DFT results

InGaO3 (C2/m); DFT-PBEsol; calculated lowest direct band-gap energy E_dir: 1.389 eV [measured: band gap 3.3 eV (β-Ga2O3 type, approximate)]
Au2GePSb (Amm2); DFT-PBEsol; atomic volume: 22.0 Å³/atom
Ba2BiNbO6 (P4/mmm); r2SCAN+D3(BJ)-ATM; mean density of states in a window of roughly ±0.2 eV centred on EF: 0.120 states/eV per atom
La2MnTi3O10 (I-4m2); DFT-PBEsol (remark: doubtful); hole conductivity effective mass (directional harmonic mean): 5.715 m₀